r²SCAN gives Li2Ca2Si5O13 (P-1) an ε_elec from r2SCAN of 2.58.
r²SCAN gives Ag4(SeO4)Te (P213) an ε_elec from r2SCAN of 6.81.
r²SCAN gives strontium yttrium niobate (Fm3̄m) an ε_elec from r2SCAN of 4.20.
r²SCAN predicts that Be₂Te₃Zn (Cc) has an ε_elec from r2SCAN of 7.22.
r²SCAN predicts that ThSiO4 (I41/amd) has an ε_elec from r2SCAN of 3.51.
r²SCAN predicts that corundum-type Mg₄O₉Ta₂ (P3̄c1) has an ε_elec from r2SCAN of 3.59.
r²SCAN predicts that CaMg₂P₂ (P3̄m1) has an ε_elec from r2SCAN of 7.01.
r²SCAN predicts that Ag2P3 (C2/m) has an ε_elec from r2SCAN of 12.49.
r²SCAN gives calcium orthovanadate (C2/m) an ε_elec from r2SCAN of 3.69.
r²SCAN gives Ag₂BeSiTe₄ (I4̄) an ε_elec from r2SCAN of 9.01.
r²SCAN predicts that aluminum monoselenide (R3m) has an ε_elec from r2SCAN of 5.94.
r²SCAN predicts that CaV2O6 (C2/m) has an ε_elec from r2SCAN of 3.74.